First-principles data

Sr2CoSbO6 (C2/m), Sr migration by the vacancy mechanism, charge: 2, path: the easiest that leads in all three directions; r²SCAN+U on a learned potential's paths; migration barrier E_m for 3D percolation: 3.74 eV
tetragonal Ge7Rh5 (I4mm, tetragonal), interstitial germanium (Ge_i) diffusion, path: the easiest that leads in all three directions; r²SCAN on a learned potential's paths; migration barrier E_m for 3D percolation: 0.33 eV
alpha-GeSe (Pnma), Se migration by the vacancy mechanism, charge: -2, path: the easiest that leads in all three directions; r²SCAN+rVV10 on a learned potential's paths; migration barrier E_m for 3D percolation: 1.07 eV
ZrPt5Si (P4/mmm), Pt migration by the interstitial mechanism, path: the easiest that leads in all three directions; r²SCAN on a learned potential's paths; migration barrier E_m for 3D percolation: 4.31 eV
tetragonal La3Si2 (P4/mbm, tetragonal), interstitial lanthanum (La_i) diffusion, path: the easiest that leads in all three directions; r²SCAN on a learned potential's paths; migration barrier E_m for 3D percolation: 0.46 eV
orthorhombic As6Sn2Sr5 (Pbam, orthorhombic), interstitial arsenic (As_i) diffusion, path: the easiest that leads in all three directions; r²SCAN+rVV10 on a learned potential's paths; migration barrier E_m for 3D percolation: 1.54 eV
rhombohedral FOY, V_Y migration, ion charge: 3, path: the easiest that leads in all three directions; r²SCAN on a learned potential's paths; migration barrier E_m for 3D percolation: 3.86 eV
GaAlP2 (I-42d), Al migration by the interstitial mechanism, charge: 3, path: the easiest that leads in all three directions; r²SCAN on a learned potential's paths; migration barrier E_m for 3D percolation: 1.33 eV
tetragonal Cl4K2Pt (P4/mmm, tetragonal), V_K migration, ion charge: 1, path: the easiest that leads in all three directions; r²SCAN+rVV10 on a learned potential's paths; migration barrier E_m for 3D percolation: 0.82 eV
cubic Ag3PS4 (P-43n, cubic), V_Ag migration, ion charge: 1, path: the easiest that leads in all three directions; r²SCAN on a learned potential's paths; migration barrier E_m for 3D percolation: 0.25 eV
wurtzite GaN (P6_3mc, hexagonal), V_N migration, ion charge: -3, path: the easiest that leads in all three directions; r²SCAN on a learned potential's paths; migration barrier E_m for 3D percolation: 2.85 eV
orthorhombic Ba2In2O5 (Ima2, orthorhombic), V_Ba migration, ion charge: 2, path: the easiest that leads in all three directions; r²SCAN on a learned potential's paths; migration barrier E_m for 3D percolation: 2.48 eV
CuAu-I-type MnPt, V_Mn migration, path: the easiest that leads in all three directions; r²SCAN on a learned potential's paths; migration barrier E_m for 3D percolation: 3.63 eV
monoclinic S6TaZr2 (C2/m, monoclinic), V_S migration, path: the easiest that leads in all three directions; r²SCAN+rVV10 on a learned potential's paths; migration barrier E_m for 3D percolation: 2.10 eV
triclinic H2O10U3 (P-1, triclinic), V_H migration, ion charge: 1, path: the easiest that leads in all three directions; r²SCAN on a learned potential's paths; migration barrier E_m for 3D percolation: 2.09 eV
monoclinic GaIn7O12 (C2/c, monoclinic), V_O migration, ion charge: -2, path: the easiest that leads in all three directions; r²SCAN on a learned potential's paths; migration barrier E_m for 3D percolation: 1.10 eV
anti-rutile NTi2, V_N migration, path: the easiest that leads in all three directions; r²SCAN on a learned potential's paths; migration barrier E_m for 3D percolation: 3.27 eV
monoclinic C3Mg2 (C2/m, monoclinic), interstitial magnesium (Mg_i) diffusion, ion charge: 2, path: the easiest that leads in all three directions; r²SCAN on a learned potential's paths; migration barrier E_m for 3D percolation: 0.63 eV
monoclinic BaMo3O10 (P2_1/c, monoclinic), V_Ba migration, ion charge: 2, path: the easiest that leads in all three directions; r²SCAN on a learned potential's paths; migration barrier E_m for 3D percolation: 3.66 eV
orthorhombic Ba2Sb2Zn (Ibam, orthorhombic), interstitial antimony (Sb_i) diffusion, path: the easiest that leads in all three directions; r²SCAN+rVV10 on a learned potential's paths; migration barrier E_m for 3D percolation: 0.91 eV
Sr2Cu3O5 (Cmmm), O migration by the vacancy mechanism, charge: -2, path: the easiest that leads in all three directions; r²SCAN on a learned potential's paths; migration barrier E_m for 3D percolation: 1.56 eV
LaVO3 (P21/c), O migration by the vacancy mechanism, charge: -2, path: the easiest that leads in all three directions; r²SCAN+U on a learned potential's paths; migration barrier E_m for 3D percolation: 0.67 eV
orthorhombic Ca2Ga2O5 (Ima2, orthorhombic), V_Ca migration, ion charge: 2, path: the easiest that leads in all three directions; r²SCAN on a learned potential's paths; migration barrier E_m for 3D percolation: 1.84 eV
black P (Cmce, orthorhombic), V_P migration, path: the easiest that leads in all three directions; r²SCAN+rVV10 on a learned potential's paths; migration barrier E_m for 3D percolation: 2.65 eV
wurtz-stannite Ag2CdGeS4, V_Ag migration, ion charge: 1, path: the easiest that leads in all three directions; r²SCAN on a learned potential's paths; migration barrier E_m for 3D percolation: 1.19 eV
tetragonal PdS, interstitial palladium (Pd_i) diffusion, ion charge: 2, path: the easiest that leads in all three directions; r²SCAN on a learned potential's paths; migration barrier E_m for 3D percolation: 0.79 eV
orthorhombic O8RuTi3 (Immm, orthorhombic), V_O migration, path: the easiest that leads in all three directions; r²SCAN on a learned potential's paths; migration barrier E_m for 3D percolation: 1.20 eV
LiO6Si2V pyroxene, Vac_Li migration, ion charge: 1, path: the easiest that leads in all three directions; r²SCAN+U on a learned potential's paths; migration barrier E_m for 3D percolation: 1.96 eV
C11b MoSi2, V_Si migration, path: the easiest that leads in all three directions; r²SCAN on a learned potential's paths; migration barrier E_m for 3D percolation: 1.35 eV
monoclinic As2Be (C2/c, monoclinic), V_Be migration, path: the easiest that leads in all three directions; r²SCAN on a learned potential's paths; migration barrier E_m for 3D percolation: 2.20 eV
hexagonal BRu (P-6m2, hexagonal), interstitial boron (B_i) diffusion, path: the easiest that leads in all three directions; r²SCAN on a learned potential's paths; migration barrier E_m for 3D percolation: 2.94 eV
monoclinic Cu2S3Si, interstitial copper (Cu_i) diffusion, ion charge: 1, path: the easiest that leads in all three directions; r²SCAN on a learned potential's paths; migration barrier E_m for 3D percolation: 0.25 eV